| formula | space group | theory | result |
|---|---|---|---|
| Y2MgPt4Si3 | No. 115 | r2SCAN | unscreened Drude plasma energy 4.30 eV; minimum unscreened ħω_p over polarizations 3.17 eV; lowest plasmon excitation energy 17.72 eV; localized surface plasmon resonance quality factor −ε1/ε2 at 633 nm 0.40; solar absorptance at zero transmittance 42 %; visible light transmittance of a 10 nm film 42 % |
| CeTm3S6 | No. 11 | r2SCAN | Ce 5d PDOS per atom integrated over occupied states 1.7; Ce 4f PDOS per atom integrated over occupied states 1.2; centre of gravity of the occupied Ce 4f states with respect to the top of the valence band -0.24 eV; Tm 5d PDOS per atom integrated over occupied states 1.8; S 3p PDOS per atom integrated over occupied states 4.7; centre of gravity of the occupied S 3p states with respect to the top of the valence band -3.09 eV |
| FeAl2 | No. 62 | r2SCAN | largest local spin moment inside an integration sphere 1.79 μ_B; relative energy of the lowest-lying non-altermagnetic spin structure (lowest altermagnet taken as zero) -68 meV per magnetic atom |
| MnRh5Ir2 | No. 139 | r2SCAN | on-site magnetic moment m_Mn 3.75 μ_B; on-site magnetic moment m_Ir -0.19 μ_B |